## NaZnAs in P4/nmm
r²SCAN results
density: 4.48 g/cc
E_compound − E_competing phases: -94 meV per atom
E_coh: 2.35 eV/atom